First-principles data

WGe2 in I4/mmm by LDA (remark: without LO-TO splitting) => highest zone-center phonon 272 cm⁻¹